DFT results

Sr2SnO4 (strontium orthostannate) in Cmce
functional: r²SCAN
density: 5.71 g cm⁻³